With r2SCAN ΔSCF on r2SCAN+rVV10 geometries, we obtain for an N atom (in C8H20N2Si; bonded to 2 C and Si, and to Ir of the surface) of reacted SiH2(NEt2)2 (split into C8H20N2Si (on Ir) and 2 × H (on Ir)) on clean Ir(111) (surface concentration Γ = 0.63 nm⁻²) (remark: not checked against measurements; other products may be lower) a core-level N 1s binding-energy shift (relative to N bonded to 2 C and Si in gaseous SiH2(NEt2)2, after adding the adsorbate-free surface's work function) of 0.80 eV, an initial-state part of the N 1s shift (relative to N bonded to 2 C and Si in gaseous SiH2(NEt2)2, after adding the adsorbate-free surface's work function) of 3.50 eV and a final-state (screening) part of the N 1s shift (relative to N bonded to 2 C and Si in gaseous SiH2(NEt2)2, after adding the adsorbate-free surface's work function) of -2.70 eV.

With r2SCAN ΔSCF on r2SCAN+rVV10 geometries, we obtain for an N atom (bonded to 2 C and Hf; N-C 1.45 Å, N-Hf 2.00 Å) of intact adsorbed HfCp(NMe2)3 on fluorine-passivated Si(100)-2×1 surface with a single F on every dimer atom (surface concentration Γ = 0.85 nm⁻²) (remark: not checked against measurements; partly dissociated, with a bond stretched by over 18%; at best metastable, as a reacted form is lower) a core-level N 1s binding-energy shift (relative to N bonded to 2 C and Hf in gaseous HfCp(NMe2)3, a mean over 3 such atoms) of 1.10 eV, an initial-state part of the N 1s shift (relative to N bonded to 2 C and Hf in gaseous HfCp(NMe2)3, a mean over 3 such atoms) of 2.23 eV and a final-state (screening) part of the N 1s shift (relative to N bonded to 2 C and Hf in gaseous HfCp(NMe2)3, a mean over 3 such atoms) of -1.13 eV.

Calculations on an N atom (bonded to 2 N, and to Co of the surface) of intact adsorbed benzotriazole on bare CoSi$_2$(111) slab whose topmost trilayer is Si–Co–Si (surface concentration Γ = 0.91 nm⁻²) with PBEsol ΔSCF on r2SCAN+rVV10 geometries (remark: not checked against measurements) yield a core-level N 1s binding-energy shift (relative to N bonded to 2 N in gaseous benzotriazole, after adding the adsorbate-free surface's work function) of -0.31 eV.

With PBEsol ΔSCF on r2SCAN geometries, we obtain for the N–S complex (N$_{\mathrm{C}}$–S$_{\mathrm{C}}$) in carbon (C) (space group #227) (charge +1, atom: N with 3 C at 1.45 Å, part of the defect) (remark: such values missed their lab check; one k-point can split like atoms by about 0.3 eV) a core-level N 1s binding-energy shift (relative to N on C's site at charge +1) of -3.42 eV.